DFT results

* wadsleyite (magnesium orthosilicate) (#74), B_i center: r2SCAN V(host + one B atom) − V(host) 20.6 Å^3, M_tot(host cell + one B atom) − M_tot(host cell) 1 Bohr magnetons
* Ba(PF6)2 (P-4m2): r2SCAN+rVV10 net magnetic moment μ 0.0 μB/atom
* γ′-Ni3Ga: OFR2 net magnetic moment μ 0.2 μB/atom [experimental value: Ni3Ga (Pm-3m): saturation moment per atom = 0.122 μB (doped with 1 at.% Fe; printed per Fe atom, magnetization)]
* Sr3Ga2N4 (Pnna): r2SCAN density 5.24 g/cc, energy relative to competing phases -9 meV/atom, cohesive energy E_c 4.15 eV/atom [experimental value: density = 5.204 g/cm³ (orthorhombic, X-ray density)]
* A15 Nb3Os (310) surface: r2SCAN work function 4.1 eV
* FeCo2B (Pnma), (111) surface: r2SCAN work function 4.5 eV
* 1T-HfTe2 (P-3m1): r2SCAN+rVV10 energy per unit area required to peel a layer from the bulk 19.6 meV/Å², exfoliation energy per unit area without the van der Waals term 5.03 meV/Å²
* Sc3IrO7 (C2221): r2SCAN density 5.89 g/cc, energy relative to competing phases 62 meV/atom, cohesive energy E_c 6.38 eV/atom
* HfO2 (Pca21), (210) surface: r2SCAN+rVV10 (remark: about 0.8 eV more on a face of like energy) semilocal electron affinity χ = E_vac − E_C 2.12 eV, ionisation energy I at the semilocal level 7.05 eV [experimental value: HfO2 (phase not stated): electron affinity = 2.7 eV]
* Hf7Ti(CN2)16 (#5): r2SCANh net magnetic moment μ 0.0 μB/atom
* SrCu4Si (#65): r2SCAN bulk modulus B 97 GPa
* Zn2InGaO5 (P63/mmc), (10-10) surface: the study of adsorption in HSE06+D4 (starting from r2SCAN's structures) (remark: at this coverage) hydrogen adsorption energy E_ads at the HSE06-D4 level 0.20 eV